Calculated properties

When ordered In0.5Al0.5Te (R3m) is calculated with derived from a calculation of effective masses (r2SCAN on HSE06+D3's structure, without spin-orbit coupling), the contrast in directionality between electrons and holes from r²SCAN is 9.2. We ran derived from a calculation of effective masses (r2SCAN on HSE06+D3's structure, without spin-orbit coupling) on NaGaTe2 (I4/mcm) and found that its contrast in directionality between electrons and holes from r²SCAN is 3.2.